Computed values

wurtzite ZnSe, substitutional silicon on the zinc site (Si_Zn), 1 in every 18 substituted | r2SCAN+rVV10 (remark: doubtful) | calculated maximum gap around the Fermi energy: 0.962 eV; vs measured: undoped ZnSe (wurtzite, P63mc): band gap = 2.8 eV (300 K, direct)
MgCd6ZnSe8 [P-42m, tetragonal], substitutional sulfur on the selenium site (S_Se) (next to 3 Cd and 1 Mg), 1 in every 16 substituted | HSE06 | calculated maximum gap around the Fermi energy: 1.830 eV | calculated highest occupied to lowest unoccupied eigenvalue gap: 1.830 eV
ZnMoO4 [P2/c, monoclinic], substitutional arsenic on the oxygen site (As_O) (2-fold site), 1 in every 16 substituted | DD-r2SCANH | calculated maximum gap around the Fermi energy: 2.336 eV | calculated highest occupied to lowest unoccupied eigenvalue gap: 2.336 eV | total spin magnetic moment of the cell: 1 Bohr magnetons | largest local spin magnetic moment μ_spin: 0.540 Bohr magnetons; vs measured: undoped ZnMoO4 (wolframite, P2/c): band gap = 3.22 eV
Co2TiO4 [Imma] | r2SCAN+rVV10 (remark: not the ground state) | calculated maximum gap around the Fermi energy: 0.550 eV | calculated highest occupied to lowest unoccupied eigenvalue gap: 0.550 eV
Cd4Zn4S7Te [Pm] | evGW@r2SCAN | calculated maximum gap around the Fermi energy: 1.650 eV | calculated highest occupied to lowest unoccupied eigenvalue gap: 1.650 eV
KLa2TaO6 [R3, rhombohedral], substitutional strontium on the potassium site (Sr_K), 1 in every 4 substituted | HSE06 | calculated maximum gap around the Fermi energy: 3.955 eV | calculated highest occupied to lowest unoccupied eigenvalue gap: 1.019 eV | total spin magnetic moment of the cell: 1 Bohr magnetons | largest local spin magnetic moment μ_spin: 0.318 Bohr magnetons
1T-PtS2 [P-3m1] | sX-LDA | calculated maximum gap around the Fermi energy: 0.700 eV | calculated highest occupied to lowest unoccupied eigenvalue gap: 0.700 eV; vs measured: band gap = 0.95 eV (layer-type structure)
alpha-GeTe [R3m] | rev-vdW-DF2 | calculated maximum gap around the Fermi energy: 0.508 eV | calculated highest occupied to lowest unoccupied eigenvalue gap: 0.508 eV; vs measured: optical gap = 0.5 eV
Mg2Cd2Se3Te [Cm, monoclinic] | r²SCAN | calculated maximum gap around the Fermi energy: 1.594 eV | calculated highest occupied to lowest unoccupied eigenvalue gap: 1.594 eV
Cd2HgS2Se [I-4m2, tetragonal] | r2SCAN0 | calculated maximum gap around the Fermi energy: 2.280 eV | calculated highest occupied to lowest unoccupied eigenvalue gap: 2.280 eV
K4H3F [Pm-3m], Cl substituting for F, 1 in 4 | WC | calculated maximum gap around the Fermi energy: 3.311 eV | calculated highest occupied to lowest unoccupied eigenvalue gap: 3.311 eV
ScCr2AlS6 [R3, rhombohedral], neutral aluminum-on-chromium antisite (Al_Cr) (site 2 of 2), 30-atom host supercell | evGW0@r2SCAN | calculated maximum gap around the Fermi energy: 2.509 eV | calculated highest occupied to lowest unoccupied eigenvalue gap: 2.509 eV
Pb3O4 [Pbam, orthorhombic], substitutional bromine on the lead site (Br_Pb) (site 2 of 2), 1 in every 12 substituted | HISS | calculated maximum gap around the Fermi energy: 0.879 eV | calculated highest occupied to lowest unoccupied eigenvalue gap: 0.761 eV | total spin magnetic moment of the cell: 1 Bohr magnetons | largest local spin magnetic moment μ_spin: 0.208 Bohr magnetons; vs measured: undoped Pb3O4 (red lead, P42/mbc): band gap = 2.14 eV
AlB2P2As [C2, monoclinic], substitutional selenium on the phosphorus site (Se_P) (next to 2 Al and 2 B), 1 in every 12 substituted | r2SCAN+rVV10 | calculated maximum gap around the Fermi energy: 0.302 eV | calculated highest occupied to lowest unoccupied eigenvalue gap: 0.302 eV
K2CuP [Cmcm, orthorhombic], neutral missing potassium atom (v_K), 32-atom host supercell | EV93 | calculated maximum gap around the Fermi energy: 1.325 eV | calculated highest occupied to lowest unoccupied eigenvalue gap: 0.000 eV
thortveitite-type Sc2Ge2O7 [C2/m, monoclinic], substitutional indium on the germanium site (In_Ge), 1 in every 6 substituted | HSE06 | calculated maximum gap around the Fermi energy: 3.264 eV | calculated highest occupied to lowest unoccupied eigenvalue gap: 2.553 eV | total spin magnetic moment of the cell: 1 Bohr magnetons | largest local spin magnetic moment μ_spin: 0.728 Bohr magnetons